First-principles data

formula  space group  case  functional  remark  result
Ir2 Mg1 Sn2  P-3m1, #164  -  r2SCAN+SOC  -  density of states within about 0.2 eV of the Fermi level 0.402 states/eV per atom
Mo1 Se4 Ti1  Cmmm, #65  -  hybrid DFT (HSE06)  -  density of states within about 0.2 eV of the Fermi level 0.529 states/eV per atom
PbNiO3  Pm-3m  -  HSE12s  -  computed band gap 0.00 eV
Li1 O2 Y1  P4/nmm, #129  constrained to the LiBiO2 lattice  rev-vdW-DF2  -  onset of strong absorption (10 per μm) 4.677 eV; reflectance at 589 nm 12.04 %; refractive index at 589 nm 2.063; extinction coefficient at 589 nm 0.011; refractive index at 193 nm 2.486; extinction coefficient at 193 nm 0.980
Ca1 Ge1 In1 Pd1  R3m, #160  -  PET-MAD-S 1.6 (machine-learned potential)  -  volume 22.9 Å³ per atom
Cd1 N2 Zr1  P3m1, #156  -  BLYP  -  hole mass (harmonic mean over directions) 0.431 m_e
Ba2SnTeS6  Pmn21  -  hybrid DFT (HSE06)  -  computed smallest direct gap 1.511 eV
F3 Fe1 H6 O3  R3m, #160  -  hybrid DFT (HSE06)  not the ground state; doubtful: it includes the strain energy of another functional's geometry  formation energy -1.57 eV per atom
N2 Tl1 V1  Fd-3m, #227  -  B3LYP  -  computed band gap 1.62 eV
GeSiC  I41md  -  r2SCAN+SOC  -  computed band gap 0.00 eV
Ga5 Hf3  Pmmm, #47  -  hybrid DFT (HSE06)  doubtful: it includes the strain energy of another functional's geometry  formation energy -0.49 eV per atom
Hf1 Nb1 S6 Sn1  P312, #149  -  r2SCAN+D3(BJ)  -  density of states within about 0.4 eV of the Fermi level 0.234 states/eV per atom
LuZn2  P6/mmm  -  DFT (r2SCAN)  -  density of states within about 0.2 eV of the Fermi level 0.486 states/eV per atom; mean Fermi velocity 6.803 10⁵ m/s
NiCO5  P1  spins 90° spiral  hybrid DFT (HSE06)  -  largest spin moment on one atom 1.616 μB
F3 Pt1 Tl1  Pm-3m, #221  -  DFT (PBEsol)  without LO-TO splitting  highest zone-center phonon 427 cm⁻¹
Ti4C3O  Cmmm  -  PBEsol+U  -  volume 10.0 Å³ per atom